Calculated properties

As for Si in plane 5 (site 1, with 4 Si as neighbours) at a contact of amorphous Ti0.50Si0.50 on Si, sample 17; DFT (r2SCAN); volume added by the dopant: 1.93 Å³; energy left once the dopant is taken out: 0.00056 eV; volume change left once the dopant is taken out, in size: 0.24 Å³
O-covered W(110) prepared by dosing 300 L of O2 at 600 K; the mean of r²SCAN and BEEF-vdW; adsorption energy of the last O atoms: -3.38 eV; mean O adsorption energy: -3.85 eV
substitutional Ga on Si site 1 (2 Ge and 2 Si neighbors) in layer 3 of the a-Ti0.50(Si,Ge)0.50/Si0.5Ge0.5 interface (sample 3); r²SCAN (VASP, relaxed, k points: 4); segregation energy from the bulk: -0.38 eV; shift of the electron barrier: 0.235 eV; volume added by the dopant: -2.86 Å³
+2%-strained iron (110) surface with adsorbed O atoms; r²SCAN (VASP, four layers); O adsorption energy at 1/4 ML: -3.70 eV; O adsorption energy from 1/4 to 1/2 ML: -2.51 eV
Si hopping along Si¹⁺-Si²⁺-O at a Si(110)/SiO2 interface, model C (entry 38: Si-Si 2.36 Å, Si-O-Si 139°); hybrid DFT (HSE06); migration barrier: 0.22 eV
O/Ir(111); the mean of r²SCAN and BEEF-vdW (remark: may be unconverged); change in work function at 1/4 ML: 0.24 eV
O adsorbed on monolayer Ti on Tc(0001) under +4% strain; the mean of r²SCAN and BEEF-vdW; O adsorption energy at 1/4 ML: -6.61 eV; energy of swapping the top two layers under oxygen: 0.78 eV/atom
the insertion of BF into H3CH2Si-Cl; CCSD(T) at the basis limit; insertion barrier: 63.82 kJ/mol; reaction energy: -163.74 kJ/mol
oxygen on Ru(0001), after 3 L of O2 at 300 K; kinetic Monte Carlo on the mean of r²SCAN and BEEF-vdW; oxygen coverage: 0.34 ML
oxygen on Ni(111) at -2.5% strain; r²SCAN (VASP, four layers); O adsorption energy at 1/4 ML: -2.45 eV; O adsorption energy from 1/4 to 1/2 ML: -1.30 eV; O adsorption energy from 1/2 to 1 ML: 0.45 eV
substitutional gallium impurity at the amorphous-Ti0.50Si0.50-on-Si contact (sample 15, atomic plane 1, Si site 3, first shell of 2 Ti and 3 Si); HSE06 (our DFT code, unrelaxed, k points: 2); segregation energy from the bulk: -1.10 eV; shift of the electron barrier: 0.129 eV
O hopping along Si⁰-Si¹⁺-O at a Si(110)/SiO2 interface, model G (entry 50: Si-Si 2.38 Å, Si-O-Si 150°) at +1.0% strain; hybrid DFT (HSE06); formation energy relative to the atom in crystalline Si: -0.92 eV